Formula; Symmetry; Functional; Remark; Alloy formation enthalpy from the P31m parent compounds Ti3S5Te and Ti3Se5Te [meV atom⁻¹]
triclinic Ti3Se2S3Te; #1; vdW-DF-cx; doubtful: it includes the strain energy of another functional's geometry; 0.362